harmonic transition-state theory on RPBE//rev-vdW-DF2 run on the reaction Co(CH3N(CH3)CH2CHN(CH3)CH3)Cl2* → CoCl2* + CH3N(CH3)CH2CHN(CH3)CH3* on Si-terminated CoSi2(111) (remark: the barrier may be far too high, as the path may not begin at the reactant's lowest pose; no saddle was found on the path) finished: log10 of the backward rate constant in s⁻¹ (300 °C, per site at unit coverages) = 5.8
r²SCAN run on interstitial Cl in amorphous Ga-Zn oxide (Ga:Zn = 1:1), charge -1, as a chloride ion, with Cl bonded to Zn at 2.49 Å, Zn at 2.54 Å, Zn at 2.54 Å, Zn at 2.66 Å (remark: a learned potential made the glass) finished: highest harmonic wavenumber of the defect's atoms, with the host held = 238 cm-1, Bader charge of that Cl = -0.67 e
r2SCAN + T-matrix and Boltzmann transport run on ZnInGaO4 (R3m), Y on Zn's site, ordered model, charge +1, no free-carrier scattering, 1e20 defects/cm³, 300 K, relaxation-time approximation (remark: this method missed its lab check on dopants that give free carriers; the defect's scattering is probably a little low; the real, disordered material conducts heat much less well) finished: phonon frequency (below which 50% of the heat is carried) = 1.5 THz, phonon mean free path (below which 50% of the heat is carried) = 200 nm
detailed balance with unit sticking on rev-vdW-DF2 run on CH₂CHOH on Rh(111) (remark: this method missed its lab check on binding energies) finished: log10 of the desorption rate constant in s⁻¹ (200 °C) = 4.0, log10 of the desorption rate constant in s⁻¹ (300 °C) = 6.4, log10 of the desorption rate constant in s⁻¹ (400 °C) = 8.0
transition-state theory on optB88-vdW//r2SCAN+rVV10 run on bare C54-TiSi₂(001) slab, reaction C3H9Si* + H2O → C3H10OSi + H* at a full inhibitor layer of (dimethylamino)trimethylsilane (bound by SiMe3(NMe2) → SiC3H9* + C2H6N*; 1.3 per nm²), 1.57 nm² supercell, gas pressure 10 Pa (remark: r2SCAN+rVV10 missed its lab check on layers' densities and losses; a higher saddle may lie on the way; the slab has a lower form) finished: Arrhenius activation energy of the reaction from the adsorbed state (250 °C) = 0.36 eV, log10 of the rate constant of the reaction from the adsorbed state in s⁻¹ (250 °C) = 8.4, log10 of the reaction probability per collision (250 °C) = -2.1
r2SCAN+rVV10 run on anatase polymorph of TiO₂, epitaxial (001) film with 50% of the strain needed to match LaNiO₃, I41/amd symmetry (remark: not checked against measurements) finished: share of O in the valence band edge = 0.97, share of Ti in the conduction band edge = 0.98
RPBE + transition-state theory with r2SCAN vibrations run on NiSi (Pnma), 0.2 at.% excess Ni (remark: the same calculation in r2SCAN missed its lab check on diffusion in compounds; a lower path may exist) finished: Arrhenius activation energy at 300 °C of the net-transport (not tracer) diffusivity of Si (along b) = 1.26 eV, log10 of the net-transport (not tracer) diffusivity of Si in cm²/s at 100 °C (along b) = -21.0, log10 of the net-transport (not tracer) diffusivity of Si in cm²/s at 300 °C (along b) = -15.4, log10 of the net-transport (not tracer) diffusivity of Si in cm²/s at 400 °C (along b) = -13.7
transition-state theory on rev-vdW-DF2//r2SCAN+rVV10 run on amorphous SiO₂ with 4.1 OH/nm², reaction [C5H13O2Si]* + Ru(PhEt)(Et-chd) → [C5H13O2Si]Ru(PhEt)* + Et-chd (Ru(PhEt)(Et-chd) = (1-ethyl-1,4-cyclohexadiene)(ethylbenzene)ruthenium) at a full inhibitor layer of trimethoxy(propyl)silane (bound by Si(nPr)(OMe)3 + H* → SiC5H13O2* + CH4O; 2.8 per nm²), less one molecule per cell,, 1.45 nm² supercell, gas pressure 10 Pa (remark: not checked against measurements; from a constrained structure, not a true saddle; one patch of a glass that a learned potential made; the constraint may raise the top; the products lie above the transition state; the separated products may be too high; the slab has a lower form; with estimated vibrations) finished: log10 of the net rate per site in s⁻¹, ignoring competing reactions (150 °C) = -30.8, log10 of the net rate per site in s⁻¹, ignoring competing reactions (250 °C) = -25.3, log10 of the net rate per site in s⁻¹, ignoring competing reactions (350 °C) = -21.6
r2SCAN-D4//ωB97X-D3(BJ) run on gaseous YCl2(NHMe), name: dichloro(methylamido)yttrium (remark: not checked against measurements) finished: vertical ionization energy = 8.86 eV, adiabatic ionization energy = 8.12 eV, vertical electron affinity = 0.93 eV, adiabatic electron affinity = 1.05 eV, anion vertical detachment energy = 1.20 eV
r²SCAN run on Sn in bcc Mo (at the Σ3 (110) twist GB), substitutional (Mo replaced), solute loading 2.37 atoms per nm² finished: shortest Sn-Mo distance = 2.72 Å, Bader charge of the Sn solute = -0.26 e, expansion normal to the boundary, relative to the clean one = 0.07 Å
r2SCAN+rVV10 with HSE06 band edges run on cristobalite-like germanium diselenide (#122), Se-site Cl (ClSe), atoms exchanged with reservoirs of the pure elements (remark: not checked against measurements) finished: formation energy with Fermi level in mid gap = 0.05 eV, most stable charge with Fermi level in mid gap = 1 e
a collision-limit estimate on ωB97M(2)//PBE0-D3(BJ) run on gas-phase reaction SiH3(NEt2) → SiH2(NEt2) + H (remark: not checked against measurements) finished: log10 of an upper bound on the high-pressure rate constant in s⁻¹ (200 °C) = -24.4, log10 of an upper bound on the high-pressure rate constant in s⁻¹ (300 °C) = -17.2, log10 of an upper bound on the high-pressure rate constant in s⁻¹ (400 °C) = -12.1
optB88-vdW//rev-vdW-DF2 run on the reaction CH3C(C)C(CH3)CO* + O* → CH2C(C)C(CH3)CO* + OH* on Ru(10-15) (remark: not checked against measurements) finished: reaction energy (each species adsorbed separately) = -0.13 eV
r²SCAN run on interstitial H atom in the vicinity of the a-HfO₂/a-In₃GaZn₂O₈ interface, distance to interface 2 = 3.6 Å, in a-In₃GaZn₂O₈, CN(O) = 1 at q = +1, CN(Ga) = 1 and CN(In) = 1 at q = -1, E_F - E_VBM(a-In₃GaZn₂O₈) = 0, μ referenced to H₂ molecules (remark: one site in one model; not checked against measurements) finished: formation energy (charge +1) = -1.85 eV
ωB97X-D3(BJ) run on product complex of the gas-phase ligand exchange Mo(N(CH3)2)4 + SiH2Cl2 → Mo(N(CH3)2)3Cl + SiH2ClN(CH3)2, calculated as a singlet finished: Mo-N distance (bond that the reaction breaks) = 2.34 Å, Mo-N Mayer bond order (bond that the reaction breaks) = 0.35, Si-Cl distance (bond that the reaction breaks) = 4.70 Å, Si-Cl Mayer bond order (bond that the reaction breaks) = 0.00, Mo-Cl distance (bond that the reaction forms) = 2.33 Å, Mo-Cl Mayer bond order (bond that the reaction forms) = 1.01
HSE06 run on Se-substitutional H in freestanding ML 1T-SnSe₂ (remark: depends on the cell's size; a lower bound, as the guest's own compounds aren't counted; not checked against measurements) finished: formation energy when neutral (Sn-rich, with H from H2 gas) = 1.11 eV, formation energy when neutral (Se-rich, with H from H2 gas) = 1.72 eV